Q: What does RPBE on r2SCAN geometries give for dissolved Au in RuSi in Pm-3m (rich limits set by the pure elements or spontaneous vacancies, ignoring other compounds) (remark: the same calculation in r2SCAN missed its lab check; may not be converged with the cell's size; this route is in doubt)?
A: The equilibrium activation energy of diffusion by Ru vacancies, from its most stable site (Ru-rich) is 4.80 eV, the equilibrium activation energy of diffusion by Si vacancies, from its most stable site (Ru-rich) is 2.00 eV, the equilibrium activation energy of diffusion by Ru vacancies, from its most stable site (Si-rich) is 3.73 eV and the equilibrium activation energy of diffusion by Si vacancies, from its most stable site (Si-rich) is 2.81 eV.

Q: What does RPBE on r2SCAN geometries give for Y dissolved in RuTi in Pm-3m, No. 221 (element-rich limits at μi = μi(pure element) or where a vacancy formation energy reaches zero, other compounds neglected) (remark: the same calculation in r2SCAN missed its lab check; may not be converged with the cell's size; this route is in doubt)?
A: The equilibrium activation energy of diffusion by Ru vacancies, from its most stable site (Ru-rich) is 9.52 eV and the equilibrium activation energy of diffusion by Ru vacancies, from its most stable site (Ti-rich) is 5.08 eV.

Task: estimate the PBEsol on r2SCAN geometries result for Si dissolved in Ru2Al3 in I4/mmm, No. 139 (element-rich limits at μi = μi(pure element) or where a vacancy formation energy reaches zero, other compounds neglected) (remark: the same calculation in r2SCAN missed its lab check; may not be converged with the cell's size; this route is in doubt).
Answer: equilibrium activation energy of diffusion by Ru vacancies, from its most stable site (Ru-rich) 7.82 eV and equilibrium activation energy of diffusion by Ru vacancies, from its most stable site (Al-rich) 3.34 eV